First-principles data

HSE06 hybrid DFT gives (H₃O)TcO₄ (P1) a computed min. direct gap of 4.71 eV and a computed E_g^SOC of 4.64 eV.
HSE06 hybrid DFT gives InAt (Cmcm) a computed min. direct gap of 1.09 eV, a computed E_g^SOC of 0.67 eV and a computed lowest direct bandgap including spin-orbit interaction of 0.68 eV.
r2SCAN+rVV10 predicts that WMoTe₄ (Cmm2) has a computed min. direct gap of 1.14 eV and a computed E_g^SOC of 0.85 eV.
HSE06 hybrid DFT predicts that Cs₂TaI₅Cl (I4mm) has a computed min. direct gap of 1.30 eV.
r2SCAN+U gives Fe₂(CO₃)₃ (R3) a computed min. direct gap of 2.35 eV.
HSE06 hybrid DFT gives Tl₂CrHf₂S₆ (C2/m) a computed min. direct gap of 1.22 eV and a computed E_g^SOC of 1.16 eV.
HSE06 hybrid DFT predicts that Rb2Cu2PuS4 (C2/m) has a computed min. direct gap of 1.01 eV.
r2SCAN+rVV10 predicts that Rb₂NpI₄Br₂ (C2/m) has a computed min. direct gap of 1.32 eV.